Computed values

| formula | theory | remark | reaction enthalpy at 298 K [kJ/mol] |
|---|---|---|---|
| the gas-phase addition MoO2I2 + Si2H6 → Mo(SiH3O)2I2 | r²SCAN-D4//ωB97X-D3(BJ) | not checked against measurements | -134.4 |
| gas-phase reaction Al(CH2CHCH2)(N(CH3)2)2 → Al(N(CH3)2) + CH3N(CH3)CH2CHCH2 | r²SCAN+rVV10//PBE0-D3(BJ) | not checked against measurements | 231.2 |